Simulation summary

compound; symmetry; theory; result
K2UZrS6; P21/c; r²SCAN+rVV10; "3p-projected electron count per S site in the occupied bands 4.6; VBM-referenced center of mass of the occupied S 3p partial DOS -2.07 eV"
La4BiPTe2; No. 10; r²SCAN+rVV10; "5d-projected electron count per La site in the occupied bands 2.1; 4f-projected electron count per La site in the occupied bands 0.2; occupied La 4f band centre relative to E_F -2.07 eV; 6s-projected electron count per Bi site in the occupied bands 1.5; occupied Bi 6s band centre relative to E_F -10.82 eV; 6p-projected electron count per Bi site in the occupied bands 3.6"
Zr4Ru2In5; No. 10; r2SCAN; "5p-projected electron count per In site in the occupied bands 2.1; occupied In 5p band centre relative to E_F -2.77 eV"
SnBr4·5H2O; No. 15; r²SCAN+rVV10; "5s-projected electron count per Sn site in the occupied bands 1.0; VBM-referenced center of mass of the occupied Sn 5s partial DOS -7.50 eV; 5p-projected electron count per Sn site in the occupied bands 1.2; VBM-referenced center of mass of the occupied Sn 5p partial DOS -3.41 eV; 2p-projected electron count per O site in the occupied bands 5.0; VBM-referenced center of mass of the occupied O 2p partial DOS -4.40 eV"
C24H22O12P4Rb2; P-1; r²SCAN+rVV10; "3p-projected electron count per P site in the occupied bands 1.3; VBM-referenced center of mass of the occupied P 3p partial DOS -5.99 eV; 2p-projected electron count per O site in the occupied bands 5.0; VBM-referenced center of mass of the occupied O 2p partial DOS -3.54 eV"
AgAu14Sn; P4/mmm; r2SCAN; "4d-projected electron count per Ag site in the occupied bands 9.9; occupied Ag 4d band centre relative to E_F -4.58 eV; 5d-projected electron count per Au site in the occupied bands 9.8; occupied Au 5d band centre relative to E_F -4.37 eV; 5s-projected electron count per Sn site in the occupied bands 1.6; occupied Sn 5s band centre relative to E_F -7.66 eV"
C18H9BF10N2; No. 2; r²SCAN+rVV10; "2p-projected electron count per N site in the occupied bands 3.8; VBM-referenced center of mass of the occupied N 2p partial DOS -6.11 eV; 2p-projected electron count per F site in the occupied bands 5.2; VBM-referenced center of mass of the occupied F 2p partial DOS -6.61 eV"
Ir8Cu; No. 139; r2SCAN; "5d-projected electron count per Ir site in the occupied bands 7.9; occupied Ir 5d band centre relative to E_F -3.95 eV; 3d-projected electron count per Cu site in the occupied bands 9.6; occupied Cu 3d band centre relative to E_F -3.18 eV"
Mn2TaAl; No. 123; r2SCAN; "3d-projected electron count per Mn site in the occupied bands 5.8; occupied Mn 3d band centre relative to E_F -2.49 eV; 5d-projected electron count per Ta site in the occupied bands 4.1; occupied Ta 5d band centre relative to E_F -2.62 eV; 3p-projected electron count per Al site in the occupied bands 2.6; occupied Al 3p band centre relative to E_F -3.39 eV"
Sc4Zn2InGa; No. 166; r2SCAN; "3d-projected electron count per Sc site in the occupied bands 2.0; occupied Sc 3d band centre relative to E_F -1.67 eV; 3d-projected electron count per Zn site in the occupied bands 9.9; occupied Zn 3d band centre relative to E_F -7.39 eV; 5s-projected electron count per In site in the occupied bands 1.3; occupied In 5s band centre relative to E_F -6.20 eV"
Ce2EuS2F4; No. 139; r2SCAN; "4f-projected electron count per Eu site in the occupied bands 6.8; occupied Eu 4f band centre relative to E_F -0.36 eV; 3p-projected electron count per S site in the occupied bands 4.6; occupied S 3p band centre relative to E_F -3.78 eV; 2p-projected electron count per F site in the occupied bands 5.5; occupied F 2p band centre relative to E_F -7.42 eV"
RhCuZnGa; No. 47; r2SCAN; "4s-projected electron count per Ga site in the occupied bands 1.3; occupied Ga 4s band centre relative to E_F -7.69 eV; 4p-projected electron count per Ga site in the occupied bands 2.6; occupied Ga 4p band centre relative to E_F -4.45 eV"
Ag2GaCrF8; No. 65; r²SCAN+U; "3d-projected electron count per Cr site in the occupied bands 3.9; VBM-referenced center of mass of the occupied Cr 3d partial DOS -2.81 eV; 2p-projected electron count per F site in the occupied bands 5.6; VBM-referenced center of mass of the occupied F 2p partial DOS -4.43 eV"
HfZr2Ni4Sb4; No. 121; r2SCAN; "5s-projected electron count per Sb site in the occupied bands 1.5; VBM-referenced center of mass of the occupied Sb 5s partial DOS -9.75 eV; 5p-projected electron count per Sb site in the occupied bands 3.7; VBM-referenced center of mass of the occupied Sb 5p partial DOS -3.07 eV"
Na2MnHf2Te6; C2/m; r²SCAN+rVV10; "3d-projected electron count per Mn site in the occupied bands 5.4; VBM-referenced center of mass of the occupied Mn 3d partial DOS -3.26 eV; 5d-projected electron count per Hf site in the occupied bands 2.7; 5s-projected electron count per Te site in the occupied bands 1.8; VBM-referenced center of mass of the occupied Te 5s partial DOS -10.96 eV; 5p-projected electron count per Te site in the occupied bands 4.7"
C10H12BrNO2; No. 4; r²SCAN+rVV10; "2p-projected electron count per C site in the occupied bands 2.7; VBM-referenced center of mass of the occupied C 2p partial DOS -5.07 eV; 1s-projected electron count per H site in the occupied bands 0.7; VBM-referenced center of mass of the occupied H 1s partial DOS -5.60 eV; 2p-projected electron count per O site in the occupied bands 4.5; VBM-referenced center of mass of the occupied O 2p partial DOS -3.65 eV"